DFT results

1. CrSbO3 (space group Pnma): r²SCAN net magnetic moment μ 0.00 Bohr magnetons per atom
2. Sr2FeSnO6 (space group P4/mmm): r²SCAN (remark: the magnetic order is undecided) net magnetic moment μ 0.00 Bohr magnetons per atom
3. K2Be2GeSe (space group Imm2): r²SCAN+rVV10 net magnetic moment μ 0.00 Bohr magnetons per atom
4. RbCsS (space group F-43m): GGA-PBE net magnetic moment μ 0.00 Bohr magnetons per atom
5. BeCsF3 (space group Pnma): HSE net magnetic moment μ 0.00 Bohr magnetons per atom
6. Cu2CrO4 (space group I41/amd): r²SCAN net magnetic moment μ 0.00 Bohr magnetons per atom
7. Zn3B2O6 (space group C2): r²SCAN+U net magnetic moment μ 0.00 Bohr magnetons per atom
8. AgLi2AsSe4 (space group I-42m): r²SCAN net magnetic moment μ 0.00 Bohr magnetons per atom
9. ThBaF6 (space group P-6): PBE0 net magnetic moment μ 0.00 Bohr magnetons per atom
10. Bi4Eu8H2O (space group I4/mmm): r²SCAN+rVV10 net magnetic moment μ 3.73 Bohr magnetons per atom
11. LuPt2Sb (space group P63/mmc): GGA-PBE net magnetic moment μ 0.00 Bohr magnetons per atom
12. Li8O(AsO4)2 (space group P-1): r²SCAN net magnetic moment μ 0.00 Bohr magnetons per atom